With PBEsol, we obtain for the S interstitial at a ⟨100⟩ edge dislocation in Mo [Im3̄m, No. 229] (dislocation with b = ⟨100⟩ lying along ⟨011⟩ in the (011) slip plane, defect–image distance 8.9 Å along the line) a shortest bond length of S at the dislocation core of 2.44 angstrom, a Loewdin partial charge of the sulfur atom at the dislocation core of -0.05 e, a core-centre distance of the minimum-energy site of 1.1 angstrom and a percentage excess in Voronoi volume at its preferred site in the pristine core of 10.3 %.